First-principles data

crystal & symmetry & case & method & remark & surface energy [J/m²] \\
\hline
tetragonal CuNiMn$_2$S$_4$(001) surface & I-42m & - & DFT (r2SCAN) & - & 0.7 \\
tetragonal NiSn$_3$As$_4$(001) surface & I-42m & spin polarization neglected & r2SCAN+rVV10 & - & 0.7 \\
rhombohedral Ba$_6$Ca$_6$Mg(CO$_3$)$_{13}$(10-11) surface & R3 & - & DFT (r2SCAN) & may be polar & 0.7 \\
Cs3NaCd4Te6 & F222 & (001) surface & r2SCAN+rVV10 & may be polar & 0.7 \\
orthorhombic Ca$_6$NiCu$_5$As$_6$(111) surface & Amm2 & spin polarization neglected & DFT (r2SCAN) & - & 0.9 \\
monoclinic Mg$_3$Zn$_5$Pt$_4$O$_{16}$(001) surface & P2 & - & DFT (r2SCAN) & may be polar & 1.7 \\
trigonal ScFeOs$_2$Al$_2$(10-10) surface & P-3m1 & - & DFT (r2SCAN) & - & 2.2 \\
hexagonal Na$_3$PtAu$_2$Sn$_3$(10-10) surface & P-62m & - & DFT (r2SCAN) & - & 0.6 \\
SiAsH & P3m1 & (01-13) surface & DFT (r2SCAN) & may be polar & 0.6 \\
trigonal Ir$_3$Si$_2$(10-11) surface & P-3m1 & - & DFT (r2SCAN) & - & 2.1 \\
orthorhombic KNaSnS$_3$(001) surface & Pnma & - & DFT (r2SCAN) & - & 0.2 \\
monoclinic CaGa$_2$Se$_4$ (calcium selenogallate) & C2/m & (100) surface & r2SCAN+rVV10 & - & 0.1 \\
tetragonal Sn$_2$GeO$_6$(100) surface & P4$_2$/mnm & - & DFT (r2SCAN) & - & 1.3 \\
tetragonal ZrTaRu$_2$SbTe(001) surface & P-4m2 & - & DFT (r2SCAN) & may be polar & 1.9 \\
monoclinic Cs$_2$GaAlSe$_3$S(10-2) surface & C2/c & - & DFT (r2SCAN) & perhaps lowered by a distortion & 0.3 \\
trigonal IrPd$_3$Sb$_4$(10-11) surface & P-3m1 & - & DFT (r2SCAN) & - & 0.8 \\
trigonal Li$_4$MgCdAs$_2$Te(01-12) surface & P3m1 & - & r2SCAN+rVV10 & - & 0.6 \\
monoclinic Y$_6$Hf$_{12}$Ga$_4$N$_9$(11-1) surface & C2/m & - & DFT (r2SCAN) & - & 2.0 \\
monoclinic Mg$_2$HfSn$_2$Se$_8$(100) surface & P2$_1$ & - & r2SCAN+rVV10 & - & 0.4 \\
VRu3Ir2 & Cmcm & (010) surface & DFT (r2SCAN) & - & 3.0 \\
Tl11CuPa4F32 & Cm & (011) surface & DFT (r2SCAN) & - & 0.2 \\
PtInSn & F-43m & (110) surface & r2SCAN+rVV10 & - & 1.1 \\
cubic Ni$_4$GaSi$_7$(111) surface & P-43m & spin polarization neglected & DFT (r2SCAN) & - & 1.2 \\
PdAl3 & Cmcm & (010) surface & DFT (r2SCAN) & - & 1.1 \\